[DFT-PBEsol] ordered Sc0.5Al0.5N [C2/m], on the lattice of InAlN2: hole mass (harmonic mean over directions) = 0.433 m_e
[DFT-PBEsol] Pb3Zn4Te7 [Cm]: hole mass (harmonic mean over directions) = 0.560 m_e
[DFT (LDA)] SiH3F [P2_1/c], +2.25% shear strain between [001] and [010] (remark: doubtful): hole mass (harmonic mean over directions) = 2.573 m_e
[rev-vdW-DF2] Al3PAsSb [P3m1]: hole mass (harmonic mean over directions) = 0.247 m_e